Compound & Space group & Theory & Result \\
\hline
layered LiMoO2 & R-3m & HSE12s & N(E) within ~0.2 eV of E_F 0.189 states/eV per atom; mean Fermi speed 8.152 10⁵ m/s \\
PbLiP & P4/nmm & r²SCAN & electron effective mass 0.19 mₑ \\